Simulation summary

| Crystal | System | Method | Remark | Decadic logarithm of the rate coefficient in s⁻¹ for reaction out of the adsorbed state at 400 °C |
|---|---|---|---|---|
| a-SiO2 with a surface OH coverage of 4.1 per nm² | reaction [C2H3O2]* + MoO2Br2 → Br* + [C2H3O2]MoO2Br at a full inhibitor layer of acetic acid (bound by AcOH + OH* → C2H3O2* + H2O; 3.4 per nm²), less one molecule per cell,, 1.45 nm² cell, gas at 10 Pa | transition-state theory on HSE06-D3(BJ)//r2SCAN+rVV10 | not checked against measurements; one patch of a glass that a learned potential made; the slab has a lower form; with estimated vibrations | -1.2 |